Σ5 (210)[001] symmetric tilt CSL boundary in L1₂ Al3Sc with Al substituted by P, 1 solute atom per 1.12 nm²
functional: GGA-PBEsol
remark: not checked against measurements
E_seg,min (from a substitutional site in bulk Al3Sc, negative if bound): -0.88 eV